PBEsol gives Ba$_{2}$MgAl$_{7}$ (P$\bar{4}$m2, #115) (on the lattice of Ba2ZnAl7) (remark: doubtful) a mean density of states in a window of roughly ±0.2 eV centred on E$_{F}$ of 0.276 states/eV per atom.